At the r²SCAN ΔSCF on r²SCAN+rVV10 geometries level, F/GaN(0001) at θ = 0.75 F per surface Ga (remark: its lab check passed, but had no case like this; the slab has an unscreened polarization field) shows an interior N 1s BE (depth ≈ 6 Å, vs. E_vac, one-point calibration to experiment) of 404.15 eV.

According to transition-state theory on optB88-vdW//r²SCAN+rVV10, the reaction RuCp2 → C10H9Ru* + H* (by C-H scission; RuCp2 = bis(cyclopentadienyl)ruthenium) at a full inhibitor layer of acetic acid (bound by AcOH → C2H3O2* + ½ H2; 7.6 per nm²) on clean Ru(0001) (at a gas pressure of 10 Pa, in a 1.57 nm² simulation cell) (remark: not checked against measurements; from a constrained structure, not a true saddle; the inhibitors move aside, over an unknown barrier; with estimated vibrations) has a log10[k(250 °C)/s⁻¹] for the adsorbed precursor state reacting of -49.7.

According to r²SCAN+rVV10, the ligand transfer F* + Ga(CH3)3 → CH3* + GaF(CH3)2, which hands CH3 to a top Ga atom (originally bonded to 3 F and 2 O) on fluorinated β-Ga₂O₃(010), θ(F) = 11.6 nm⁻² (1.37 nm^2 surface supercell) (remark: not checked against measurements; a ligand has nearly transferred in the adsorbed state; the surface is metastable, as it has a lower form) has a ΔE_ads before reaction (negative if bound) of -1.36 eV.

At the DFT (r2SCAN) level, the polar Pca2₁ phase of Hf₀.₅Zr₀.₅O₂ with 3.12 cat.% Mg and compensating vacancies on 1.56% of O sites ((001) thin film under -1% epitaxial strain, equal biaxial, one Zr₁₆Hf₁₅MgO₆₃ SQS supercell, single-domain, Cartesian 1 along the longest lattice vector of the polar cell, 3 along +P with fluorite as the zero of polarization) (remark: not checked against measurements) shows a piezoelectric stress constant e33 of -0.85 C/m2, a piezoelectric stress constant e31 of -1.15 C/m2, a piezoelectric stress constant e32 of -1.54 C/m2, a piezoelectric stress constant e15 of -0.15 C/m2 and a piezoelectric stress constant e24 of 0.74 C/m2.

According to PBE0-D3(BJ)/SMD//B3LYP-D4, Si–N bond cleavage in Si(CH₃)(NH₂)₂-NHSiH₃ (a cluster model of SiCN) by HF in aqueous solution (associative attack at 1 molar etchant, with 3 more water molecules included explicitly) (remark: this method missed its lab check) has a relative free energy ΔG of the adduct INT3 at 25 °C with the separated reactants as reference of -47.2 kJ/mol, a Gibbs energy of the Si–F bond-forming transition state TS4 referenced to infinitely separated reactants at 25 °C of -3.3 kJ/mol, a ΔG_IM4 relative to the sum of the isolated reactants (adduct, T = 25 °C) of -34.0 kJ/mol, a G(fifth intermediate, adduct) − G(separated reactants) at 25 °C of 3.3 kJ/mol, a Gibbs energy of the sixth transition state relative to the separated reactants (H transfer, 25 °C) of 3.3 kJ/mol and a free energy of the sixth intermediate, an adduct, with respect to the isolated reactants at 25 °C of -3.0 kJ/mol.

At the LAK on r²SCAN geometries level, a Ga atom (bonded to 4 O; 2.90 Å from the defect) at an O vacancy (charge +2; the missing O was bonded to 1 In, 1 Ga and 2 Zn; nearest metals Zn at 2.3 Å, Zn at 2.3 Å, Ga at 2.9 Å, Ga at 3.2 Å and In at 3.7 Å) in amorphous In-Ga-Zn-O (In:Ga:Zn = 4:2:3) (remark: such values missed their lab check; a learned potential made the glass; includes a lasting rearrangement of the glass) shows a ⁷¹Ga quadrupole coupling C_Q (eQV_zz/h) of 11.9 MHz.

According to DFT (r2SCAN), an In atom (neighbours O at 2.07, 2.17, 2.20, 2.24 and 2.32 Å; nearest metal Ga at 3.09 Å; 2.11 Å from the defect) at an O vacancy (charge +1; the missing O was bonded to 2 In and 2 Ga; nearest metals Ga at 1.9 Å, In at 2.1 Å, Ga at 2.5 Å, In at 2.6 Å and Ga at 3.4 Å) in low-density amorphous structure of InGaZnO₄ at 5.53 grams per cubic centimetre (remark: a learned potential made the glass; this form is never the stable one in HSE06) has a s-orbital spin population in the atom's PAW sphere of 0.031 electrons, a p contribution to the atom's net spin in its projector augmented-wave (PAW) sphere of 0.024 electrons and a d spin density integrated over the atom's PAW sphere of 0.011 electrons.

According to DFT (r2SCAN), the Al-terminated (111) surface of CsCl-type NiAl with one Cl adatom per supercell (in-plane cell area 128 Å²) has a mean Al-Cl bond length at the interface with the substrate, added-atom bonds only of 2.13 Å.

According to r²SCAN+rVV10, a free-standing (-111) film of 5 cation layers cut from monoclinic (P21/c) ZrO2 (in-plane lattice relaxed, with areas as cut, bare) (remark: not checked against measurements) has a mean bond distance from surface O to its 2 nearest-neighbor cations of 1.97 Å, a mean Bader charge of 2-coordinate oxygen at the surface of -1.20 e, a mean bond distance from surface O to its 3 nearest-neighbor cations of 2.14 Å, a mean Bader charge of 3-coordinate oxygen at the surface of -1.33 e, a mean bond distance from surface O to its 4 nearest-neighbor cations of 2.19 Å and a mean Bader charge of 4-coordinate oxygen at the surface of -1.36 e.

At the LAK on r²SCAN geometries level, a Zn atom (bonded to 3 O and 1 H; to 4 O without the defect; 1.94 Å from the defect) at an O vacancy holding one H (charge +1; as H on metal; the missing O was bonded to 1 In, 1 Ga and 1 Zn; nearest metals Ga at 1.8 Å, Zn at 1.9 Å, In at 2.2 Å, In at 3.5 Å and Ga at 3.5 Å) in amorphous In-Ga-Zn-O (In:Ga:Zn = 2:1:2) (remark: such values missed their lab check; a learned potential made the glass) shows a ⁶⁷Zn C_Q of 33.3 MHz.

According to hybrid DFT (HSE06), the vacancy-C pair (V_{Al}–C_{N}) in wurtzite AlN (space group P6₃mc, #186) (charge -1, spin 1/2, about Cs symmetry, nucleus: N with 3 Al at 1.87 to 1.89 Å, with the most spin) (remark: this charge is never the stable one) has a ¹⁴N isotropic hyperfine coupling constant of 30.1 MHz, a nitrogen-14 anisotropic hyperfine parameter (A∥ − a)/2 of 36.2 MHz, a ¹⁴N nuclear quadrupole coupling constant of 5.26 MHz, a ηQ of 0.04, a spin-up minus spin-down electron count in the atom's Voronoi cell of 0.794 electrons and a s-orbital spin population in the atom's PAW sphere of 0.021 electrons.

According to collision theory for hard spheres 5 Å across, the gas-phase abstraction pathway from TaCl₅ + SiH₃ to TaCl₄ + SiH₃Cl (remark: not checked against measurements; no saddle was found, and the real rate may be far lower) has a log10 of the upper-bound bimolecular rate constant in cm³/(molecule·s) at 100 °C (high-pressure limit) of -9.4, a log10 of the upper-bound bimolecular rate constant in cm³/(molecule·s) at 200 °C (high-pressure limit) of -9.3, a log10 of the upper-bound bimolecular rate constant in cm³/(molecule·s) at 300 °C (high-pressure limit) of -9.3 and a log10 of the upper-bound bimolecular rate constant in cm³/(molecule·s) at 400 °C (high-pressure limit) of -9.3.

According to LDA + Kubo-Greenwood on PBEsol geometries, randomly placed Al vacancies in RuAl (space group Pm-3m) (6.1 per 100 lattice sites, or 12% of the Al sites, atoms at rest, averaged over directions) (remark: not checked against measurements; run without spin, though such a defect may be magnetic) has a ρ0 of 38.6 μΩ-cm and a residual resistivity per unit defect concentration of 6.3 μΩ cm per % of sites.

At the RPBE at r²SCAN's lattice level, the N-Ga pair (N_{O}–Ga_{Si}) in α-quartz SiO₂ (space group P3₂21, #154) (charge -1, C1 symmetry, local vibrational mode: the only one, mainly a stretch of Si-N, in a phonon gap) (remark: its lab check passed, but had no case like this) shows a harmonic wavenumber of 958 cm⁻¹.

At the r²SCAN+rVV10 level, Fe incorporated on the In sublattice (Fe_{In}) in zinc-blende InAs (space group F-43m, #216) shows a N_unpaired (q = 0) of 5 and a m_loc(Fe), q = 0, PAW-sphere projection of 3.58 μB.

At the ωB97M(2)//PBE0-D3(BJ) level, the gas-phase reaction SiMe3(OtBu) → SiMe3 + OtBu (remark: not checked against measurements) shows a reaction enthalpy for bond cleavage at 298 K of 496.4 kJ/mol.